Compound, Symmetry, Case, Functional, Remark, Isotropic ²⁹Si hyperfine coupling a [MHz], Axial ²⁹Si hyperfine coupling b (A∥ = a + 2b) [MHz]
4H-SiC, P63mc, "S on C's site next to Ti on Si's site, 4H polytype, charge 0, spin 1, on the quasi-cubic site of C and the quasi-cubic site of Si, about C3v symmetry, nucleus: Si with 4 C at 1.83 to 1.94 Å, 2.71 Å from the atom with the most spin, mean of 3 alike", r2SCAN on HSE06 geometries, the isotropic part lacks core polarization, -11.2, -0.54
diamond cubic Si, -, "Co_i–Sn_Si pair, charge +1, spin 1, about C2v symmetry, nucleus: Si with 3 Si at 2.34 to 2.37 Å, 1 Co at 2.49 Å and 1 Sn at 2.57 Å, 2.49 Å from the atom with the most spin, mean of 2 alike", DD-PBE0 on HSE06 geometries, the isotropic part lacks core polarization, -6.29, 1.68
beta-Si3N4, P6_3/m, "Nb_Si defect, charge -1, spin 1, about Cs symmetry, nucleus: Si with 4 N at 1.66 to 1.76 Å, 3.03 Å from the atom with the most spin, mean of 2 alike", HSE, the isotropic part lacks core polarization, -15.1, -0.86
α-quartz SiO2, P3221, "Ga on Si's site next to Ga on Si's site, charge -1, spin 1/2, about C1 symmetry, nucleus: Si with 4 O at 1.59 to 1.62 Å, 3.4 Å from the atom with the most spin", HSE, the isotropic part lacks core polarization, 0.56, -0.36